Simulation summary

We ran r2SCAN+rVV10 on the reaction O-SiCl3* + H2O → O-SiCl2(OH)* + HCl (co-reactant's ligand exchange; following O-H* + SiCl4 → O-SiCl3* + HCl; the grafted Si is bonded to one O of the surface) on SiO2(101) surface (α-cristobalite) bearing 4.9 OH/nm² as single silanols (1.63 nm² cell) and found that its ΔE_ZPE of the intrinsic activation barrier (adsorbed state → TS) is -0.08 eV, its ZPE correction to the apparent activation barrier, measured from the separated reactants is 0.03 eV, its zero-point energy correction to the adsorption energy before reaction is 0.11 eV and its ZPE correction to the reaction energy, separated reactants → separated products is -0.03 eV.